First-principles data

r²SCAN gives amorphous HfO2-ZrO2-GeO2 (molar ratio 50:42:8) (remark: a learned potential made the glass) a static dielectric constant ε_0 of 20.2.
r²SCAN predicts that amorphous SiO2–Sc2O3–Al2O3 (72.6 mol% SiO2, 18.5 mol% Sc2O3, 8.9 mol% Al2O3) (remark: a learned potential made the glass) has an energy of formation (E_form) of -3.132 eV per atom.
r²SCAN with HSE06's shift gives amorphous Si65B35 oxynitride with 42% N (remark: a learned potential made the glass) a calculated Tauc-plot optical bandgap of 4.88 eV and a real part of the refractive index at 633 nm of 1.652.
r²SCAN gives amorphous TiO2–ZnO–Ta2O5–GeO2 (50.8 mol% TiO2, 29.2 mol% ZnO, 8.1 mol% Ta2O5, 11.9 mol% GeO2) (remark: a learned potential made the glass) a static dielectric constant ε_0 of 20.2.
r²SCAN with HSE06's shift gives amorphous Te86Si14 (remark: a learned potential made the glass; this method failed a lab check: Tauc gap, between like materials) a calculated Tauc-plot optical bandgap of 0.725 eV.
r²SCAN with HSE06's shift gives amorphous Ge47Se45As8 (remark: a learned potential made the glass; this method failed a lab check: Tauc gap, between like materials) a calculated Tauc-plot optical bandgap of 0.811 eV.
r²SCAN+rVV10 gives amorphous S58As23Sb19 (remark: a learned potential made the glass) a mass density of 3.614 g/cm³, a Young's modulus of elasticity of 16.5 GPa, a mean coordination number of 2.46, a mean nearest-neighbour bond distance of 2.393 Å and a formation energy relative to the pure elements of -0.129 eV per atom.
r²SCAN+rVV10 predicts that amorphous Hf87Mg13 oxynitride with 26% N (remark: a learned potential made the glass) has a mass density of 9.212 g/cm³, a Young's modulus of elasticity of 156 GPa, a mean number of nearest neighbours around a cation of 5.89, a mean nearest-neighbour bond distance of 2.114 Å and a formation energy relative to the pure elements of -3.10 eV per atom.
r²SCAN with HSE06's shift gives amorphous HfO2–SrO–BaO–SiO2 (50 mol% HfO2, 27 mol% SrO, 18 mol% BaO, 5 mol% SiO2) (remark: a learned potential made the glass) a calculated Tauc-plot optical bandgap of 5.43 eV and a real part of the refractive index at 633 nm of 1.883.
r²SCAN with HSE06's shift gives amorphous SiO2-Al2O3 (molar ratio 95.8:4.2) (remark: a learned potential made the glass) a calculated Tauc-plot optical bandgap of 7.59 eV and a real part of the refractive index at 633 nm of 1.466.
r²SCAN with HSE06's shift gives amorphous Sb46Te29S25 (remark: a learned potential made the glass; this method failed a lab check: Tauc gap, between like materials) a calculated Tauc-plot optical bandgap of 0.734 eV.
r²SCAN with HSE06's shift gives amorphous Hf71Al19Sr10 oxide (remark: a learned potential made the glass) a calculated Tauc-plot optical bandgap of 5.56 eV and a real part of the refractive index at 633 nm of 1.990.
r²SCAN+rVV10 predicts that amorphous Ta2O5–HfO2 (39.9 mol% Ta2O5, 60.1 mol% HfO2) (remark: a learned potential made the glass) has a mass density of 8.219 g/cm³, a Young's modulus of elasticity of 115 GPa, a mean number of nearest neighbours around a cation of 5.95, a mean nearest-neighbour bond distance of 2.024 Å and a formation energy relative to the pure elements of -3.30 eV per atom.
r²SCAN gives amorphous In2O3–GeO2–Ga2O3 (49.2 mol% In2O3, 41.3 mol% GeO2, 9.5 mol% Ga2O3) (remark: a learned potential made the glass) a static dielectric constant ε_0 of 13.2.
r²SCAN+rVV10 predicts that amorphous ZrO2–Al2O3–La2O3 (50.7 mol% ZrO2, 24.6 mol% Al2O3, 24.6 mol% La2O3) (remark: a learned potential made the glass) has a mass density of 5.077 g/cm³, a Young's modulus of elasticity of 108 GPa, a mean number of nearest neighbours around a cation of 5.87, a mean nearest-neighbour bond distance of 2.193 Å and a formation energy relative to the pure elements of -3.57 eV per atom.
r²SCAN with HSE06's shift predicts that amorphous Si0.68Mg0.26B0.06O0.77N0.63 (remark: a learned potential made the glass) has a calculated Tauc-plot optical bandgap of 5.02 eV and a real part of the refractive index at 633 nm of 1.746.
r²SCAN+rVV10 predicts that amorphous SnO2–Ga2O3–In2O3–ZnO (38.4 mol% SnO2, 18.5 mol% Ga2O3, 18.5 mol% In2O3, 24.7 mol% ZnO) (remark: a learned potential made the glass) has a mass density of 6.220 g/cm³, a Young's modulus of elasticity of 108 GPa, a mean number of nearest neighbours around a cation of 5.20, a mean nearest-neighbour bond distance of 2.044 Å and a formation energy relative to the pure elements of -1.80 eV per atom.
r²SCAN+rVV10 predicts that amorphous Al2O3–SiO2–HfO2 (29.9 mol% Al2O3, 50.6 mol% SiO2, 19.5 mol% HfO2) (remark: a learned potential made the glass) has a mass density of 3.744 g/cm³, a Young's modulus of elasticity of 104 GPa, a mean number of nearest neighbours around a cation of 4.45, a mean nearest-neighbour bond distance of 1.794 Å and a formation energy relative to the pure elements of -3.16 eV per atom.
r²SCAN predicts that amorphous Hf13Te87 oxide (remark: a learned potential made the glass) has a static dielectric constant ε_0 of 21.1.
r²SCAN+rVV10 predicts that amorphous Ge44Se31As25 (remark: a learned potential made the glass) has a mass density of 4.870 g/cm³, a Young's modulus of elasticity of 36.5 GPa, a mean coordination number of 3.15, a mean nearest-neighbour bond distance of 2.475 Å and a formation energy relative to the pure elements of -0.0236 eV per atom.
r²SCAN gives amorphous Hf0.7La0.3O1.11N0.5 (remark: a learned potential made the glass) a static dielectric constant ε_0 of 24.4.
r²SCAN gives amorphous TiO2–GeO2–Ta2O5 (45.6 mol% TiO2, 37.4 mol% GeO2, 17 mol% Ta2O5) (remark: a learned potential made the glass) a static dielectric constant ε_0 of 15.9.
r²SCAN gives amorphous SnO2–In2O3–ZnO–SiO2 (50.9 mol% SnO2, 18.3 mol% In2O3, 17.8 mol% ZnO, 13 mol% SiO2) (remark: a learned potential made the glass) a static dielectric constant ε_0 of 13.1.
r²SCAN gives amorphous Al2O3–HfO2–SiO2–La2O3 (32.7 mol% Al2O3, 42.2 mol% HfO2, 21.8 mol% SiO2, 3.4 mol% La2O3) (remark: a learned potential made the glass) a static dielectric constant ε_0 of 11.7.
r²SCAN with HSE06's shift gives amorphous In2O3-SnO2 (27.6 mol% SnO2, balance In2O3) (remark: a learned potential made the glass) a real part of the refractive index at 633 nm of 2.161.
r²SCAN with HSE06's shift gives amorphous Zr47Ge30Ba23 oxide (remark: a learned potential made the glass) a calculated Tauc-plot optical bandgap of 5.18 eV and a real part of the refractive index at 633 nm of 1.946.
r²SCAN with HSE06's shift gives amorphous Ta2O5–Y2O3–HfO2–Al2O3 (52.7 mol% Ta2O5, 22.7 mol% Y2O3, 18.2 mol% HfO2, 6.4 mol% Al2O3) (remark: a learned potential made the glass) a calculated Tauc-plot optical bandgap of 4.90 eV and a real part of the refractive index at 633 nm of 2.052.
r²SCAN gives amorphous Fe55Co22B13Mo10 (remark: a learned potential made the glass) a mass density of 8.036 g/cm³, a mean coordination number of 12.3, a mean nearest-neighbour bond distance of 2.528 Å and a formation energy relative to the pure elements of 0.105 eV per atom.
r²SCAN+rVV10 gives amorphous HfO2-SiO2-ZrO2 (molar ratio 85:8:7) (remark: a learned potential made the glass) a mass density of 8.611 g/cm³, a Young's modulus of elasticity of 135 GPa, a mean number of nearest neighbours around a cation of 6.22, a mean nearest-neighbour bond distance of 2.082 Å and a formation energy relative to the pure elements of -3.65 eV per atom.
r²SCAN gives amorphous In2O3–HfO2–ZnO (50.4 mol% In2O3, 31.6 mol% HfO2, 18 mol% ZnO) (remark: a learned potential made the glass) a static dielectric constant ε_0 of 18.0.
r²SCAN with HSE06's shift predicts that amorphous ZrO2–La2O3–SiO2–HfO2 (43 mol% ZrO2, 16.3 mol% La2O3, 25.6 mol% SiO2, 15.1 mol% HfO2) (remark: a learned potential made the glass) has a calculated Tauc-plot optical bandgap of 5.56 eV and a real part of the refractive index at 633 nm of 1.966.
r²SCAN+rVV10 predicts that amorphous Al2O3–MgO–SiO2 (37 mol% Al2O3, 31.5 mol% MgO, 31.5 mol% SiO2) (remark: a learned potential made the glass) has a mass density of 2.900 g/cm³, a Young's modulus of elasticity of 119 GPa, a mean number of nearest neighbours around a cation of 4.44, a mean nearest-neighbour bond distance of 1.823 Å and a formation energy relative to the pure elements of -3.10 eV per atom.